Calculated properties

According to v2-sregTM, MnRu3Co2 in Amm2 (remark: doubtful: a missing or small moment may come from starting with too little spin, or none) has a density of states within about 0.2 eV of the Fermi level of 1.101 states/eV per atom. According to vdW-DF2, In3Ag2Co2Sb3 in P3m1, no. 156 has a density of states within about 0.2 eV of the Fermi level of 0.694 states/eV per atom.